Calculated properties

We ran DFT-PBE on In3Ga2AlN6 (space group Cm) (-1% uniaxial strain along [001]) and found that its hole effective mass m_h* harmonically averaged over directions is 0.292 mₑ.
We ran GFN1-xTB (tight binding) on beta-Si3N4 (space group P63/m) (-3% uniaxial strain along [1-100]) and found that its hole effective mass m_h* harmonically averaged over directions is 1.628 mₑ, its strain energy is 7.255 meV atom⁻¹ and its tension-positive uniaxial stress is -6.671 GPa.
We ran revPBE+D3(BJ) on tetragonal KBiO2 (space group P4mm) (remark: doubtful) and found that its hole effective mass m_h* harmonically averaged over directions is 1.420 mₑ.
When Hf3ZrS8 (space group C2/m) is calculated with PBE+D3(BJ), the hole effective mass m_h* harmonically averaged over directions is 0.648 mₑ.
We ran DFT (r2SCAN) on tetragonal BiAlO3 (space group I4/mcm) (at the lattice parameters of InAlO3) and found that its hole effective mass m_h* harmonically averaged over directions is 0.982 mₑ.
When monoclinic HfSnSi2O8 (space group P2) (ε_biax = +2% in the (010) plane, all other strains zero) is calculated with DFT (r2SCAN) (remark: doubtful), the hole effective mass m_h* harmonically averaged over directions is 2.636 mₑ.
We ran DFT-PBEsol on orthorhombic Sc3InAl2N6 (space group Amm2) and found that its hole effective mass m_h* harmonically averaged over directions is 0.414 mₑ.
When orthorhombic W3TeO12 (space group Amm2) is calculated with DFT-PBE (remark: doubtful), the hole effective mass m_h* harmonically averaged over directions is 1.656 mₑ.
When La2LuScO6 (space group Pm) is calculated with DFT-PBE (remark: doubtful), the hole effective mass m_h* harmonically averaged over directions is 2.165 mₑ.
We ran PBE+D3 on monoclinic ordered Mg0.25Zn0.75Se (space group Cm) and found that its hole effective mass m_h* harmonically averaged over directions is 0.320 mₑ.
We ran DFT-PBEsol on rhombohedral In6AlP5As2 (space group R3m) (under biaxial strain of +3% in the (0001) plane) (remark: doubtful: the gap is so narrow that the bands may be inverted) and found that its hole effective mass m_h* harmonically averaged over directions is 0.730 mₑ.
We ran DFT-PBEsol on tetragonal ordered Mg0.2Zn0.8O (space group I-4) and found that its hole effective mass m_h* harmonically averaged over directions is 0.566 mₑ.
When BaCd2PAs (space group P4mm) is calculated with DFT (r2SCAN), the hole effective mass m_h* harmonically averaged over directions is 0.385 mₑ.
We ran PBE+D3 on orthorhombic silicon diselenide (SiSe2) (space group Ibam) (-2.4% [001] uniaxial strain) and found that its hole effective mass m_h* harmonically averaged over directions is 1.427 mₑ, its strain energy is 4.431 meV atom⁻¹ and its tension-positive uniaxial stress is -2.036 GPa.
When triclinic ordered Hf0.75Zr0.25O2 (space group P-1) is calculated with DFT (r2SCAN) (remark: doubtful), the hole effective mass m_h* harmonically averaged over directions is 1.280 mₑ.
When Si2CO6 (space group C222) is calculated with DFT-PBE (remark: doubtful), the hole effective mass m_h* harmonically averaged over directions is 2.507 mₑ.
We ran GLLB-SC on hexagonal Na2OsO4 (space group P-62m) (under biaxial strain of -3.6% in the (0001) plane) (remark: doubtful) and found that its hole effective mass m_h* harmonically averaged over directions is 1.500 mₑ.
We ran GFN1-xTB (tight binding) on orthorhombic ordered W0.75Mo0.25Se2 (space group Imm2) (under biaxial strain of -3% in the (010) plane) and found that its hole effective mass m_h* harmonically averaged over directions is 1.193 mₑ.
We ran GLLB-SC on AlPO4 (space group I-4) and found that its hole effective mass m_h* harmonically averaged over directions is 3.626 mₑ.
We ran DFT (LDA) on rock-salt rubidium iodide (space group Fm-3m) and found that its hole effective mass m_h* harmonically averaged over directions is 0.893 mₑ.
We ran PBE+D3(BJ) on Sb4S3Se3 (space group Pm) (-1.2% biaxial strain in the (001) plane) and found that its hole effective mass m_h* harmonically averaged over directions is 0.736 mₑ, its strain energy is 2.066 meV atom⁻¹ and its average in-plane stress (tensile positive) is -1.084 GPa.
We ran DFT-PBEsol on cubic ordered Mg0.5Hg0.5In2S4 (space group F-43m) (ε_biax = +4.5% in the (110) plane, all other strains zero) and found that its hole effective mass m_h* harmonically averaged over directions is 1.012 mₑ, its strain energy is 41.57 meV atom⁻¹ and its average in-plane stress (tensile positive) is 5.880 GPa.
We ran DFT-PBE on rhombohedral ordered Ge1.5Si1.5N4 (space group R3) (-0.5% [0001] uniaxial strain) (remark: doubtful) and found that its hole effective mass m_h* harmonically averaged over directions is 1.450 mₑ.
We ran PW91 on monoclinic AlB2N2P (space group Cm) and found that its hole effective mass m_h* harmonically averaged over directions is 0.506 mₑ.
When orthorhombic ordered MoS0.5Se1.5 (space group Imm2) (under biaxial strain of +2% in the (010) plane) is calculated with GFN1-xTB (tight binding) (remark: doubtful: it relaxed to a cell whose proportions differ from the given one's by over 8%), the hole effective mass m_h* harmonically averaged over directions is 1.284 mₑ, the strain energy is 7.579 meV atom⁻¹ and the average in-plane stress (tensile positive) is 3.013 GPa.
We ran DFT-PBE on cubic ordered Ba0.5Sr0.5Hf0.5Zr0.5O3 (space group F-43m) (remark: doubtful) and found that its hole effective mass m_h* harmonically averaged over directions is 1.189 mₑ.
We ran GFN1-xTB (tight binding) on monoclinic ordered W0.5Mo0.5SSe (space group Pm) (under biaxial strain of -1.5% in the (001) plane) (remark: doubtful: it relaxed to a cell whose proportions differ from the given one's by over 8%) and found that its hole effective mass m_h* harmonically averaged over directions is 0.965 mₑ, its strain energy is 5.005 meV atom⁻¹ and its average in-plane stress (tensile positive) is -3.069 GPa.
We ran DFT (LDA) on rhombohedral ordered NaTa0.5Nb0.5O3 (space group R-3) (-2% [0001] uniaxial strain) (remark: doubtful) and found that its hole effective mass m_h* harmonically averaged over directions is 3.903 mₑ.
We ran DFT-PBE on CsBi (space group P21/c) (+6.75% shear strain between [001] and [010]) and found that its hole effective mass m_h* harmonically averaged over directions is 0.489 mₑ, its strain energy is 3.512 meV atom⁻¹ and its shearing stress is 0.330 GPa.
We ran DFT-PBEsol on orthorhombic La2ZrTiO7 (space group Cmc2_1) and found that its hole effective mass m_h* harmonically averaged over directions is 4.610 mₑ.
When a nanosheet of cadmium(II) chloride (CdCl2) is calculated with PBE+D3(BJ) (remark: doubtful), the hole effective mass m_h* harmonically averaged over directions is 1.073 mₑ.
When Ba2ZrTiO6 (space group Amm2) (+3% biaxial strain in the (001) plane, other dimensions held) is calculated with DFT-PBE, the hole effective mass m_h* harmonically averaged over directions is 1.345 mₑ.